Calculated properties

Compound; Symmetry; Case; Theory; Remark; Highest-frequency Γ mode without LO–TO splitting [cm⁻¹]
F2 N2 Zn1; C2/m; at 2 gigapascals; SevenNet-l3i5+D3(BJ) (machine-learned potential); without LO-TO splitting; 2381
Co1 Cu1 Pt1; Imm2; -; MACE-MPA-0 (machine-learned potential); without LO-TO splitting; 197
LiLa2NbO6; P21/c; -0.5% biaxial strain in the (001) plane; DFT (PBEsol); without LO-TO splitting; 708
C2BrNO; P-1; -; r²SCAN+D3(BJ); without LO-TO splitting; 2292
ordered Rb₀.₅Li₀.₅Br; Immm; at 4.5 gigapascals; r²SCAN+D3(BJ)-ATM; without LO-TO splitting; 455
Ag2 Fr1 Rb1 Te2; P3̄m1; cell parameters taken from FrKAg₂Te₂; hybrid DFT (HSE06); without LO-TO splitting; 131
Br1 I1 Pb1; R3̄m; (0001) plane strained biaxially by +2%, remaining dimensions unchanged; PET-OMAD-S+D3(BJ) (machine-learned potential); without LO-TO splitting; 127
Al3 Ir2; I4/mmm; -; DFT (PBEsol); without LO-TO splitting; 413
Co4 Cu1 Zr5; P4/mmm; -; DFT (r2SCAN); without LO-TO splitting; 233
Al4 As1 N1 P2; Pm; cell parameters taken from Ga₄NP₂As; DFT (r2SCAN); without LO-TO splitting; 610
Ge2 Nb2 O7; C2/m; -; DFT (PBEsol); without LO-TO splitting; 780
Lu1 Mg1 N1 S1; P4/mmm; -; DFT-LDA; without LO-TO splitting; 426